First-principles data

LaPtIn2 (space group Cmcm)
functional: DFT (r2SCAN)
formation energy from the elements: -0.87 eV/atom

CaPt2B (space group P6222)
functional: DFT (PBE)
formation energy from the elements: -0.79 eV/atom

Ti2Co4SnSi (space group R-3m), transition: Curie
functional: PBE force theorem, Monte Carlo
Curie temperature T$_{C}$ from force-theorem exchange parameters: 358 K

Tl$_{2}$Ag$_{3}$InTe$_{4}$ (space group Pmn2$_{1}$)
functional: r²SCAN+rVV10
K$_{0}$: 35 GPa

iron monoxide (space group P4$_{2}$/mmc)
functional: DFT (r2SCAN)
magnetization M: 0.00 μ_B/atom

beta-salt of tartar
functional: DFT (r2SCAN)
formation energy from the elements: -1.91 eV/atom
measured: K2CO3 (P21/c): formation enthalpy = -1151 kJ/mol (298 K)

thorium nitride iodide (space group P4/nmm)
functional: optB88-vdW
volume per atom: 26.4 A^3/atom

KLi2P (space group Pmmn)
functional: hybrid DFT (HSE06)
magnetization M: 0.00 μ_B/atom

europium(II) metasilicate (space group P2$_{1}$2$_{1}$2$_{1}$)
functional: DFT (r2SCAN)
K$_{0}$: 63 GPa

YIr$_{3}$Si$_{2}$ (space group Imma)
functional: DFT (r2SCAN)
magnetization M: 0.00 μ_B/atom

RbAuF$_{2}$ (space group R$\bar{3}$m)
functional: DFT (r2SCAN)
volume per atom: 25.9 A^3/atom

ThTaN$_{3}$ (space group R3c)
functional: hybrid DFT (HSE06)
calculated E$_{g}$^dir: 3.05 eV

Cu$_{6}$InO$_{8}$Cl (space group Fm$\bar{3}$m)
functional: DFT (r2SCAN)
highest magnetic moment on any atom: 0.46 Bohr magnetons
magnetic polarization J: 0.25 T
abs(P(E$_{F}$)): 86 %
energy of the lowest non-ferromagnetic order relative to the ferromagnetic state: 4 meV per magnetic atom

LiReN2 (space group R-3m)
functional: r²SCAN+rVV10
magnetization M: 0.00 μ_B/atom

NaBa2Sn2As4 (space group C2/m)
functional: DFT (r2SCAN)
formation energy from the elements: -0.71 eV/atom

β-thallium(I) orthovanadate
functional: DFT (PBE)
calculated band gap E$_{g}$: 2.65 eV